Within r²SCAN, Pd at an interstitial site in alpha-Ga2O3 [R-3c] (remark: the spin is unsure; a lower state may be missing) is found to have a local moment on the Pd atom (charge +2, in its PAW sphere) of 1.20 μB and a local moment on the Pd atom (charge +1, in its PAW sphere) of 0.70 μB.